First-principles data

With HSE06, we obtain for a N–N defect pair (N_C–N_i) in 4H-silicon carbide (energetically preferred configuration in each charge state) (remark: its two charges lie on unlike sites or axes; not checked against measurements) a Fermi level above EV at which the stable charge state changes between +1 and 0, for a hydrostatic volume change of -1.5% of 0.778 eV, a Fermi level above EV at which the stable charge state changes between +1 and 0, for a hydrostatic volume change of +1.5% of 0.739 eV, an ε(+1/0) − E_VBM at -2% biaxial (001) strain of 0.757 eV, an ε(+1/0) − E_VBM at +2% biaxial (001) strain of 0.647 eV, a Fermi level above EV at which the stable charge state changes between +1 and 0, for the lowest-energy defect orientation at -1% strain under uniaxial stress along [100] of 0.676 eV and a Fermi level above EV at which the stable charge state changes between +1 and 0, for the lowest-energy defect orientation at +1% strain under uniaxial stress along [100] of 0.706 eV. With HSE06, we obtain for a S–W defect pair (S_O–W_Hf) in baddeleyite-type hafnium oxide (energetically preferred configuration in each charge state) (remark: the supercell may bias an open shell's anisotropy; its two charges lie on unlike sites or axes; not checked against measurements) a Fermi level above EV at which the stable charge state changes between +2 and +1, for a hydrostatic volume change of -1.5% of 2.927 eV, a Fermi level above EV at which the stable charge state changes between +2 and +1, for a hydrostatic volume change of +1.5% of 2.549 eV, an ε(+2/+1) − E_VBM at -2% biaxial (001) strain of 2.660 eV, an ε(+2/+1) − E_VBM at +2% biaxial (001) strain of 2.822 eV, a Fermi level above EV at which the stable charge state changes between +2 and +1, at -1% strain under uniaxial stress along [100] of 2.786 eV and a Fermi level above EV at which the stable charge state changes between +2 and +1, at +1% strain under uniaxial stress along [100] of 2.666 eV. With HSE06, we obtain for a C–Ga defect pair (C_O–Ga_Al) in alpha-alumina in No. 167 (energetically preferred configuration in each charge state) (remark: the supercell may bias an open shell's anisotropy; not checked against measurements) a Fermi level above EV at which the stable charge state changes between 0 and -1, for a hydrostatic volume change of -1.5% of 3.494 eV, a Fermi level above EV at which the stable charge state changes between 0 and -1, for a hydrostatic volume change of +1.5% of 3.425 eV, an ε(0/-1) − E_VBM at -2% biaxial (001) strain of 3.594 eV, an ε(0/-1) − E_VBM at +2% biaxial (001) strain of 3.138 eV, a Fermi level above EV at which the stable charge state changes between 0 and -1, for the lowest-energy defect orientation at -1% strain under uniaxial stress along [100] of 3.480 eV and a Fermi level above EV at which the stable charge state changes between 0 and -1, for the lowest-energy defect orientation at +1% strain under uniaxial stress along [100] of 3.398 eV. With HSE06, we obtain for a Be–C defect pair (Be_B–C_As) in cubic boron arsenide in No. 216 (energetically preferred configuration in each charge state) (remark: the pair may not be bound; not checked against measurements) a Fermi level above EV at which the stable charge state changes between -1 and -2, for a hydrostatic volume change of -1.5% of 0.500 eV, a Fermi level above EV at which the stable charge state changes between -1 and -2, for a hydrostatic volume change of +1.5% of 0.506 eV, an ε(-1/-2) − E_VBM at -2% (001) biaxial strain, lowest-energy orientation of 0.414 eV, an ε(-1/-2) − E_VBM at +2% (001) biaxial strain, lowest-energy orientation of 0.335 eV, a Fermi level above EV at which the stable charge state changes between -1 and -2, for the lowest-energy defect orientation at -1% strain under uniaxial stress along [110] of 0.430 eV and a Fermi level above EV at which the stable charge state changes between -1 and -2, for the lowest-energy defect orientation at +1% strain under uniaxial stress along [110] of 0.448 eV. Calculations on a P–Sn defect pair (P_In–Sn_In) in zinc-blende indium phosphide in No. 216 (energetically preferred configuration in each charge state) with HSE06 (remark: the pair may not be bound) yield a Fermi level above EV at which the stable charge state changes between +2 and +1, for a hydrostatic volume change of -1.5% of 0.645 eV, a Fermi level above EV at which the stable charge state changes between +2 and +1, for a hydrostatic volume change of +1.5% of 0.679 eV, an ε(+2/+1) − E_VBM at -2% (001) biaxial strain, lowest-energy orientation of 0.580 eV, an ε(+2/+1) − E_VBM at +2% (001) biaxial strain, lowest-energy orientation of 0.570 eV, a Fermi level above EV at which the stable charge state changes between +2 and +1, for the lowest-energy defect orientation at -1% strain under uniaxial stress along [110] of 0.605 eV and a Fermi level above EV at which the stable charge state changes between +2 and +1, for the lowest-energy defect orientation at +1% strain under uniaxial stress along [110] of 0.640 eV. Calculations on an Au substitutional on Zn (Au_Zn) in zinc-blende ZnSe (energetically preferred configuration in each charge state) with HSE06 (remark: not checked against measurements) yield a Fermi level above EV at which the stable charge state changes between 0 and -1, for a hydrostatic volume change of -1.5% of 0.711 eV, a Fermi level above EV at which the stable charge state changes between 0 and -1, for a hydrostatic volume change of +1.5% of 0.706 eV, an ε(0/-1) − E_VBM at -2% (001) biaxial strain, lowest-energy orientation of 0.710 eV, an ε(0/-1) − E_VBM at +2% (001) biaxial strain, lowest-energy orientation of 0.716 eV, a Fermi level above EV at which the stable charge state changes between 0 and -1, for the lowest-energy defect orientation at -1% strain under uniaxial stress along [110] of 0.688 eV and a Fermi level above EV at which the stable charge state changes between 0 and -1, for the lowest-energy defect orientation at +1% strain under uniaxial stress along [110] of 0.712 eV. With HSE06, we obtain for F on O's site next to a vacancy of La in rhombohedral LaAlO3 in R-3c (in its lowest form at each charge) (remark: rough, as the host's stress is far from linear; the supercell may bias an open shell's anisotropy; not checked against measurements) a Fermi level above EV at which the stable charge state changes between -1 and -2, for a hydrostatic volume change of -1.5% of 0.629 eV, a Fermi level above EV at which the stable charge state changes between -1 and -2, for a hydrostatic volume change of +1.5% of 0.635 eV, an ε(-1/-2) − E_VBM at +2% biaxial (001) strain of 0.605 eV and a Fermi level above EV at which the stable charge state changes between -1 and -2, for the lowest-energy defect orientation at -1% strain under uniaxial stress along [100] of 0.556 eV. Calculations on an Al–F defect pair (Al_Si–F_O) in zircon-type ZrSiO4 (energetically preferred configuration in each charge state) with HSE06 (remark: the supercell may bias an open shell's anisotropy; not checked against measurements) yield a Fermi level above EV at which the stable charge state changes between +1 and 0, for a hydrostatic volume change of -1.5% of 0.193 eV, a Fermi level above EV at which the stable charge state changes between +1 and 0, for a hydrostatic volume change of +1.5% of 0.227 eV, an ε(+1/0) − E_VBM at -2% biaxial (001) strain of 0.177 eV, an ε(+1/0) − E_VBM at +2% biaxial (001) strain of 0.229 eV, a Fermi level above EV at which the stable charge state changes between +1 and 0, for the lowest-energy defect orientation at -1% strain under uniaxial stress along [100] of 0.178 eV and a Fermi level above EV at which the stable charge state changes between +1 and 0, for the lowest-energy defect orientation at +1% strain under uniaxial stress along [100] of 0.193 eV. Calculations on a Zn–Fe defect pair (Zn_Si–Fe_i) in c-silicon (energetically preferred configuration in each charge state) with HSE06 yield a Fermi level above EV at which the stable charge state changes between 0 and -1, for a hydrostatic volume change of -1.5% of 0.757 eV, a Fermi level above EV at which the stable charge state changes between 0 and -1, for a hydrostatic volume change of +1.5% of 0.795 eV, an ε(0/-1) − E_VBM at -2% (001) biaxial strain, lowest-energy orientation of 0.651 eV, an ε(0/-1) − E_VBM at +2% (001) biaxial strain, lowest-energy orientation of 0.642 eV, a Fermi level above EV at which the stable charge state changes between 0 and -1, for the lowest-energy defect orientation at -1% strain under uniaxial stress along [110] of 0.706 eV and a Fermi level above EV at which the stable charge state changes between 0 and -1, for the lowest-energy defect orientation at +1% strain under uniaxial stress along [110] of 0.755 eV.